First-principles data

| formula | system | theory | remark | Sn 3d BE shift referenced to the tin-on-gallium defect with charge +1 [eV] |
|---|---|---|---|---|
| gallium nitride GaN | vacancy–Sn defect pair (v_{N}–Sn_{Ga}), charge 0, atom: Sn with 3 N at 2.11 to 2.17 Å, part of the defect | HSE06 ΔSCF on r2SCAN geometries | such values missed their lab check, which had only other elements | -1.27 |